First-principles data

1. Cs2CeF6 (cesium cerium fluoride) [Cmcm, No. 63]: HSE06 computed E_gap 4.6 eV
2. RuAl2Ge [Cmcm], no spin: r²SCAN cell volume per atom 15 Å^3/atom
3. LaMn2N3 (lanthanum manganese nitride) [Immm, No. 71]: r²SCAN maximum atomic magnetic moment μ_max 2.87 Bohr magnetons, magnetization 0.00 T, absolute DOS spin polarization at E_F 0.00 %, E(lowest non-FM order) − E(FM) -218.7 meV per magnetic atom
4. ruthenium(III) oxide (Ru2O3) [Pbcn, No. 60]: r²SCAN D_calc 8.26 g cm⁻³, cohesion energy 5.16 eV per atom
5. Y2CuTe4 (yttrium copper telluride) [Fd-3m, No. 227], (100) slab: r²SCAN surface energy γ 0.4 J m-2
6. Cd2Ga3P3Se2 [P21, No. 4]: r²SCAN+rVV10 cell volume per atom 23 Å^3/atom
7. BeAlBON2 [R3m]: r²SCAN formation energy per atom -1.7 eV per atom
8. Ti7WCo16Si8 (titanium tungsten cobalt silicide) [Fm-3m, No. 225]: r²SCAN formation energy per atom -0.6 eV per atom
9. MgMn2Pd3 [Pmmm]: r²SCAN computed E_gap 0.0 eV
10. SnNbF6 (tin niobium fluoride) [I4/m, No. 87]: r²SCAN+rVV10 formation energy per atom -2.9 eV per atom
11. MnRu3Si4 [P1]: r²SCAN total magnetic moment per atom 0.0 μ_B/atom
12. NbCo3P2 (niobium cobalt phosphide) [Pm, No. 6]: r²SCAN+rVV10 formation energy per atom -0.7 eV per atom
13. 2H-YCuO2 [P63/mmc]: derived from the RPA on formation and cohesion (on r²SCAN's orbitals) RPA-calculated energy of formation per atom of oxygen -5.31 eV
14. Mn2VO5 (manganese vanadium oxide) [C2/c, No. 15], (100) slab: r²SCAN ionisation energy 5.5 eV
15. Mn-Pd-Ga compound MnPdGa [P63/mmc, No. 194]: r²SCAN modulus of rigidity 48 GPa, Young's modulus of elasticity 128 GPa
16. Tl2MoSe4 [Pnma]: r²SCAN+rVV10 D_calc 6.50 g cm⁻³, signed distance to the hull of all other phases (positive above) 91 meV atom⁻¹, cohesion energy 3.52 eV per atom
17. CmSBr [Pmmn, No. 59]: r²SCAN+rVV10 bulk elastic modulus 25 GPa
18. Ge2ClF3 [P213, No. 198], (210) slab: r²SCAN (remark: perhaps lowered by a distortion) surface energy γ 0.1 J m-2
19. Li3O (lithium oxide) [P63/mcm, No. 193]: r²SCAN cell volume per atom 18 Å^3/atom
20. Sc3Fe2CoGe3 [Pnma]: r²SCAN maximum atomic magnetic moment μ_max 2.77 Bohr magnetons, magnetization 0.00 T, absolute DOS spin polarization at E_F 0.00 %, E(lowest non-FM order) − E(FM) -4.1 meV per magnetic atom
21. CuHgF8 [P-1]: HSE06 computed direct gap E_g^dir 1.88 eV
22. molybdenum(III) oxide (Mo2O3) [Pbcn, No. 60]: r²SCAN+U maximum atomic magnetic moment μ_max 1.69 Bohr magnetons, magnetization 0.00 T
23. L10-ordered MnGa: r²SCAN bulk elastic modulus 100 GPa
24. Mn-Fe-Ni compound Mn2FeNi9 [P-3m1, No. 164]: r²SCAN bulk elastic modulus 199 GPa